hybrid DFT (HSE06) run on an O vacancy with added 2 H near the interface of amorphous HfO2 on amorphous InGa3Zn2O8, 5.8 Å into the amorphous HfO2 from interface 1 (remark: one site in one model; a metastable level; the passivant doesn't stay bonded at the defect; this method missed its lab check) finished: (+3/+2) charge transition level above the a-InGa3Zn2O8 VBM = 1.54 eV
hybrid DFT (HSE06) run on missing O atom near the interface of amorphous Al2O3 with amorphous InGa3Zn2O8, a-Al2O3 side, 4.0 Å from interface 2, site with 3 Al nearest neighbors (remark: one site in one model; one charge is only metastable; the defect moves or rebonds away from this site; a lower structure may be missing; this method missed its lab check) finished: (+2/+1) charge transition level above the a-InGa3Zn2O8 VBM = 5.86 eV, conduction band minimum of amorphous InGa3Zn2O8 minus the (+2/+1) charge transition level = -3.00 eV, (+2/+1) charge transition level above the a-Al2O3 VBM = 5.55 eV, conduction band minimum of amorphous Al2O3 minus the (+2/+1) charge transition level = -0.11 eV, (+2/0) charge transition level above the a-InGa3Zn2O8 VBM = 4.32 eV, conduction band minimum of amorphous InGa3Zn2O8 minus the (+2/0) charge transition level = -1.46 eV